crystal; symmetry; case; functional; remark; result
Ba₃CaFe₂O₉; P6₃/mmc, hexagonal; at 300 K; r2SCAN+U; -; "median phonon mean free path for heat conduction 15 nm; v_median of heat-carrying phonons 2.5 km/s; thermal-conductivity-weighted median phonon lifetime 6.0 ps"
NaBaSbS3; P21/c; holes; HSE06 + SOC; -; "Seebeck coefficient S at T = 600 K and doping concentration 1e+18 cm⁻³ 621 μV K⁻¹; Seebeck coefficient S at T = 600 K and doping concentration 1e+19 cm⁻³ 423 μV K⁻¹; Seebeck coefficient S at T = 600 K and doping concentration 1e+20 cm⁻³ 234 μV K⁻¹; Seebeck coefficient S at T = 600 K and doping concentration 1e+21 cm⁻³ 76 μV K⁻¹"
Zn3(BO3)2; P-1; -; DFT (r2SCAN); -; static k value 7
BeZnGe₂As₄; I-4, tetragonal; at 300 K; DFT (r2SCAN); -; "third- to second-order force ratio F3/F2 in percent at classical thermal displacements 16; 4ph percentage of the scattering rate of heat-carrying modes 7; percentage contribution of tunneling to thermal conductivity 0.00"
LiLa₄CuO₈; Cmmm, orthorhombic; -; DFT (r2SCAN); -; "average phonon frequency of the Li atoms 415 cm⁻¹; average phonon frequency of the La atoms 133 cm⁻¹; average phonon frequency of the Cu atoms 309 cm⁻¹; average phonon frequency of the O atoms 350 cm⁻¹"
FeSe₂F₂; Cmmm, orthorhombic; -; r2SCAN+rVV10; "has imaginary modes; without LO-TO splitting"; highest-frequency Γ mode without LO–TO splitting 555 cm⁻¹
Ca₂GeO₄; Fddd, orthorhombic; -; DFT (r2SCAN); -; "phonon cutoff frequency 795 cm⁻¹; frequency of the uppermost LO branch as q → 0 794 cm⁻¹; phonon band center 352 cm⁻¹; TD derived from the average phonon frequency 675 K; largest gap in the phonon spectrum 162 cm⁻¹; zero-point energy (ZPE) 65.5 meV atom⁻¹"
MgIn2Te2Se2; C2; -; r2SCAN and r2SCAN+rVV10; -; highest polar LO phonon frequency 287 cm⁻¹